{"compound": "AgBiSCl2", "space_group": "Cmcm", "method": "r2SCAN", "bulk-to-shear modulus ratio": 2.50, "P-wave velocity VP [km/s]": 3.36, "shear-wave speed cs [km/s]": 1.72, "mean acoustic wave velocity [km/s]": 1.92, "Debye temperature θD [K]": 198, "minimum lattice thermal conductivity κ_min [W/(m·K)]": 0.45}
{"compound": "Y3Mg3Ir2Al", "space_group": "P-62m", "method": "r2SCAN", "width of the photon-energy range with hyperbolic dispersion [eV]": 0.00, "mean imaginary part of the interband dielectric function from 800 to 2500 nm": 40}
{"compound": "CuZn6Ga", "space_group": "P4/mmm", "method": "r2SCAN", "orbital-resolved DOS at EF for Cu 3d (eV⁻¹ per Cu atom)": 0.096, "orbital-resolved DOS at EF for Zn 3d (eV⁻¹ per Zn atom)": 0.010, "orbital-resolved DOS at EF for Ga 4s (eV⁻¹ per Ga atom)": 0.074, "orbital-resolved DOS at EF for Ga 4p (eV⁻¹ per Ga atom)": 0.35}
{"compound": "Ca4Ag2Ge", "space_group": "R-3m", "method": "r2SCAN", "DOS at EF [per eV per atom]": 0.29}
{"compound": "PtTeBr2", "space_group": "P-1", "method": "HSE06", "calculated E_gap [eV]": 1.18}
{"compound": "ordered In0.75Al0.25", "space_group": "R-3m", "method": "r2SCAN", "worst-axis resistivity scaling figure of merit ρ0 × λ [×10⁻¹⁶ Ω m²]": 8.96}
{"compound": "VCr3Al2", "space_group": "P4mm", "method": "r2SCAN", "σ_abs/V for a small spherical nanoparticle in water at λ = 400–700 nm [μm²/μm³]": 9.7, "σ_abs/V for a small spherical nanoparticle in water at λ = 700–1350 nm [μm²/μm³]": 3.7}
{"compound": "Na2Tl2IrO6", "space_group": "C2/m", "method": "r2SCAN", "dNN(Ir–O) [Å]": 1.97, "dNN(Tl–O) [Å]": 2.32, "dNN(Na–O) [Å]": 2.37}
{"compound": "Zr2As", "space_group": "P-62m", "method": "r2SCAN", "unscreened Drude plasma frequency ħω_p [eV]": 2.32, "minimum principal-axis bare plasma energy ħω_p,min [eV]": 2.07, "lowest volume plasmon energy Ep [eV]": 18.30, "plasmonic quality factor −ε1/ε2 at 633 nm": 0.30, "absorptance averaged over the solar spectrum in the opaque limit [%]": 42, "visible light transmittance of a 10 nm film [%]": 24}
{"compound": "MgAl2Se4", "space_group": "P-42m", "method": "r²SCAN+rVV10", "ΔEf [eV/atom]": -1.13}
{"compound": "Hf2TiS6", "space_group": "C2/m", "method": "r²SCAN+rVV10", "ΔEf [eV/atom]": -1.70}
{"compound": "WMo3Te2Se6", "space_group": "P-6m2", "method": "r²SCAN+rVV10", "CBM effective mass [m0]": 0.77}